DFT results

Within TASK, a C dangling bond (backed by three Si) near the interface of SiO2 on the polar faces of 4H-SiC (0.9 Å into the 4H-SiC from interface 2, the C face, (000-1), of 4H-SiC against SiO2) (remark: one site in one model; one charge is only metastable; the same calculation in HSE06 failed its lab check) is found to have a defect level (+1/0) above E_V of 4H-SiC of -0.32 eV.